Task: estimate the HSE06 (partly with r2SCAN force constants) + T-matrix and Boltzmann transport result for a Mo_C center in 4H-SiC (4H polytype, hexagonal (h) C site, neutral, Mo relaxed off the site, like an interstitial beside a vacancy, 1e20 defects/cm³) (remark: the same calculation in r2SCAN missed its lab check; from a small supercell, whose images affect the defect strongly).
Answer: average inverse relaxation time for phonon-defect scattering at 2 THz (force-constant change ΔK only) 0.28 ns⁻¹, average inverse relaxation time for phonon-defect scattering at 3 THz (force-constant change ΔK only) 1.5 ns⁻¹, average inverse relaxation time for phonon-defect scattering at 4 THz (force-constant change ΔK only) 5.3 ns⁻¹, average inverse relaxation time for phonon-defect scattering at 6 THz (force-constant change ΔK only) 54 ns⁻¹, average inverse relaxation time for phonon-defect scattering at 8 THz (force-constant change ΔK only) 190 ns⁻¹ and average inverse relaxation time for phonon-defect scattering at 12 THz (force-constant change ΔK only) 150 ns⁻¹

Q: What does r2SCAN + T-matrix and Boltzmann transport give for a Mgᵢ center in β-Si₃N₄ (charge +2, no free-carrier scattering, 1e20 defects/cm³) (remark: this method missed its lab check on dopants that give free carriers; the defect's scattering is probably a little low; this method makes the pure crystal's conductivity far too high; rough, as an atom is too loosely held to be harmonic)?
A: The average inverse relaxation time for phonon-defect scattering at 2 THz (force-constant change ΔK only) is 0.49 ns⁻¹, the average inverse relaxation time for phonon-defect scattering at 3 THz (force-constant change ΔK only) is 5.6 ns⁻¹, the average inverse relaxation time for phonon-defect scattering at 4 THz (force-constant change ΔK only) is 5.4 ns⁻¹, the average inverse relaxation time for phonon-defect scattering at 6 THz (force-constant change ΔK only) is 14 ns⁻¹, the average inverse relaxation time for phonon-defect scattering at 8 THz (force-constant change ΔK only) is 37 ns⁻¹ and the average inverse relaxation time for phonon-defect scattering at 12 THz (force-constant change ΔK only) is 50 ns⁻¹.

Q: What does r2SCAN + T-matrix and Boltzmann transport give for interstitial Mg in ZnInGaO4 (R3m) (ordered model, charge +2, no free-carrier scattering, 1e20 defects/cm³) (remark: this method missed its lab check on dopants that give free carriers; the defect's scattering is probably a little low; the real, disordered material conducts heat much less well)?
A: The average inverse relaxation time for phonon-defect scattering at 0.5 THz (force-constant change ΔK only) is 0.024 ns⁻¹, the average inverse relaxation time for phonon-defect scattering at 1 THz (force-constant change ΔK only) is 0.33 ns⁻¹, the average inverse relaxation time for phonon-defect scattering at 1.5 THz (force-constant change ΔK only) is 2.0 ns⁻¹, the average inverse relaxation time for phonon-defect scattering at 2 THz (force-constant change ΔK only) is 8.9 ns⁻¹, the average inverse relaxation time for phonon-defect scattering at 3 THz (force-constant change ΔK only) is 110 ns⁻¹ and the average inverse relaxation time for phonon-defect scattering at 4 THz (force-constant change ΔK only) is 140 ns⁻¹.

Task: estimate the r2SCAN + T-matrix and Boltzmann transport result for a Pb_Si center in diamond cubic Si (neutral, 1e20 defects/cm³) (remark: this method missed its lab check).
Answer: average inverse relaxation time for phonon-defect scattering at 1 THz (force-constant change ΔK only) 0.011 ns⁻¹, average inverse relaxation time for phonon-defect scattering at 1.5 THz (force-constant change ΔK only) 0.058 ns⁻¹, average inverse relaxation time for phonon-defect scattering at 2 THz (force-constant change ΔK only) 0.22 ns⁻¹, average inverse relaxation time for phonon-defect scattering at 3 THz (force-constant change ΔK only) 3.6 ns⁻¹, average inverse relaxation time for phonon-defect scattering at 4 THz (force-constant change ΔK only) 60 ns⁻¹ and average inverse relaxation time for phonon-defect scattering at 6 THz (force-constant change ΔK only) 37 ns⁻¹

Task: estimate the HSE06 (partly with r2SCAN force constants) + T-matrix and Boltzmann transport result for Hf on Ge's site in diamond-cubic Ge (Fd-3m) (neutral, Hf relaxed off the site, like an interstitial beside a vacancy, 1e20 defects/cm³) (remark: the same calculation in r2SCAN missed its lab check; rough, as its electronic state depends on the k-points).
Answer: average inverse relaxation time for phonon-defect scattering at 0.5 THz (force-constant change ΔK only) 0.82 ns⁻¹, average inverse relaxation time for phonon-defect scattering at 1 THz (force-constant change ΔK only) 87 ns⁻¹, average inverse relaxation time for phonon-defect scattering at 1.5 THz (force-constant change ΔK only) 89 ns⁻¹, average inverse relaxation time for phonon-defect scattering at 2 THz (force-constant change ΔK only) 90 ns⁻¹, average inverse relaxation time for phonon-defect scattering at 3 THz (force-constant change ΔK only) 130 ns⁻¹ and average inverse relaxation time for phonon-defect scattering at 4 THz (force-constant change ΔK only) 240 ns⁻¹

Q: What does r2SCAN + T-matrix and Boltzmann transport give for Si on As's site in cubic BAs (F-43m) (charge -1, no free-carrier scattering, 1e20 defects/cm³) (remark: this method missed its lab check on dopants that give free carriers)?
A: The average inverse relaxation time for phonon-defect scattering at 1.5 THz (force-constant change ΔK only) is 0.0021 ns⁻¹, the average inverse relaxation time for phonon-defect scattering at 2 THz (force-constant change ΔK only) is 0.0079 ns⁻¹, the average inverse relaxation time for phonon-defect scattering at 3 THz (force-constant change ΔK only) is 0.067 ns⁻¹, the average inverse relaxation time for phonon-defect scattering at 4 THz (force-constant change ΔK only) is 0.64 ns⁻¹, the average inverse relaxation time for phonon-defect scattering at 6 THz (force-constant change ΔK only) is 2.8 ns⁻¹ and the average inverse relaxation time for phonon-defect scattering at 8 THz (force-constant change ΔK only) is 3.6 ns⁻¹.

Task: estimate the HSE06 (partly with r2SCAN force constants) + T-matrix and Boltzmann transport result for an Au_Ge center in zinc-blende GeSi (ordered model, charge -1, no free-carrier scattering, 1e20 defects/cm³) (remark: the same calculation in r2SCAN missed its lab check on dopants that give free carriers; rough, as its electronic state depends on the k-points; the real, disordered material conducts heat much less well; the force constants are rough).
Answer: average inverse relaxation time for phonon-defect scattering at 0.5 THz (force-constant change ΔK only) 0.18 ns⁻¹, average inverse relaxation time for phonon-defect scattering at 1 THz (force-constant change ΔK only) 4.3 ns⁻¹, average inverse relaxation time for phonon-defect scattering at 1.5 THz (force-constant change ΔK only) 63 ns⁻¹, average inverse relaxation time for phonon-defect scattering at 2 THz (force-constant change ΔK only) 200 ns⁻¹, average inverse relaxation time for phonon-defect scattering at 3 THz (force-constant change ΔK only) 83 ns⁻¹ and average inverse relaxation time for phonon-defect scattering at 4 THz (force-constant change ΔK only) 63 ns⁻¹

Q: What does PBEsol (partly with r2SCAN force constants) + T-matrix and Boltzmann transport give for a Naᵢ center in C (Fd3̄m, #227) (charge +1, no free-carrier scattering, 1e20 defects/cm³) (remark: the same calculation in r2SCAN missed its lab check on dopants that give free carriers; from a small supercell, whose images affect the defect strongly)?
A: The average inverse relaxation time for phonon-defect scattering at 4 THz (force-constant change ΔK only) is 1.0 ns⁻¹, the average inverse relaxation time for phonon-defect scattering at 6 THz (force-constant change ΔK only) is 5.9 ns⁻¹, the average inverse relaxation time for phonon-defect scattering at 8 THz (force-constant change ΔK only) is 22 ns⁻¹, the average inverse relaxation time for phonon-defect scattering at 12 THz (force-constant change ΔK only) is 120 ns⁻¹, the average inverse relaxation time for phonon-defect scattering at 16 THz (force-constant change ΔK only) is 160 ns⁻¹ and the average inverse relaxation time for phonon-defect scattering at 24 THz (force-constant change ΔK only) is 280 ns⁻¹.

Task: estimate the PBEsol (partly with r2SCAN force constants) + T-matrix and Boltzmann transport result for an Asᵢ center in bixbyite In₂O₃ (charge +3, no free-carrier scattering, 1e20 defects/cm³) (remark: the same calculation in r2SCAN missed its lab check on dopants that give free carriers; the defect's scattering is probably a little low; rough, as an atom is too loosely held to be harmonic).
Answer: average inverse relaxation time for phonon-defect scattering at 0.5 THz (force-constant change ΔK only) 10 ns⁻¹, average inverse relaxation time for phonon-defect scattering at 1 THz (force-constant change ΔK only) 400 ns⁻¹, average inverse relaxation time for phonon-defect scattering at 1.5 THz (force-constant change ΔK only) 89 ns⁻¹, average inverse relaxation time for phonon-defect scattering at 2 THz (force-constant change ΔK only) 120 ns⁻¹, average inverse relaxation time for phonon-defect scattering at 3 THz (force-constant change ΔK only) 140 ns⁻¹ and average inverse relaxation time for phonon-defect scattering at 4 THz (force-constant change ΔK only) 130 ns⁻¹

Q: What does HSE06 (partly with r2SCAN force constants) + T-matrix and Boltzmann transport give for a Sn_Ga center in wurtzite GaN (charge +1, no free-carrier scattering, 1e20 defects/cm³) (remark: the same calculation in r2SCAN missed its lab check on dopants that give free carriers; the defect's scattering is probably a little low)?
A: The average inverse relaxation time for phonon-defect scattering at 1 THz (force-constant change ΔK only) is 0.0046 ns⁻¹, the average inverse relaxation time for phonon-defect scattering at 1.5 THz (force-constant change ΔK only) is 0.029 ns⁻¹, the average inverse relaxation time for phonon-defect scattering at 2 THz (force-constant change ΔK only) is 0.11 ns⁻¹, the average inverse relaxation time for phonon-defect scattering at 3 THz (force-constant change ΔK only) is 0.72 ns⁻¹, the average inverse relaxation time for phonon-defect scattering at 4 THz (force-constant change ΔK only) is 5.5 ns⁻¹ and the average inverse relaxation time for phonon-defect scattering at 6 THz (force-constant change ΔK only) is 10 ns⁻¹.

Q: What does PBEsol (partly with r2SCAN force constants) + T-matrix and Boltzmann transport give for a W_Sn center in rutile SnO₂ (P4₂/mnm, #136) (charge +2, no free-carrier scattering, 1e20 defects/cm³) (remark: the same calculation in r2SCAN missed its lab check on dopants that give free carriers; the defect's scattering is probably a little low; the change in the bonds probably reaches beyond the atoms calculated)?
A: The average inverse relaxation time for phonon-defect scattering at 1.5 THz (force-constant change ΔK only) is 1.5 ns⁻¹, the average inverse relaxation time for phonon-defect scattering at 2 THz (force-constant change ΔK only) is 17 ns⁻¹, the average inverse relaxation time for phonon-defect scattering at 3 THz (force-constant change ΔK only) is 57 ns⁻¹, the average inverse relaxation time for phonon-defect scattering at 4 THz (force-constant change ΔK only) is 56 ns⁻¹, the average inverse relaxation time for phonon-defect scattering at 6 THz (force-constant change ΔK only) is 74 ns⁻¹ and the average inverse relaxation time for phonon-defect scattering at 8 THz (force-constant change ΔK only) is 150 ns⁻¹.

Q: What does r2SCAN + T-matrix and Boltzmann transport give for Sc on Zn's site in wurtzite ZnO (P63mc) (charge +1, no free-carrier scattering, 1e20 defects/cm³) (remark: this method missed its lab check on dopants that give free carriers; the defect's scattering is probably a little low; the longest shear waves are probably too slow)?
A: The average inverse relaxation time for phonon-defect scattering at 0.5 THz (force-constant change ΔK only) is 0.064 ns⁻¹ and the average inverse relaxation time for phonon-defect scattering at 1 THz (force-constant change ΔK only) is 0.61 ns⁻¹.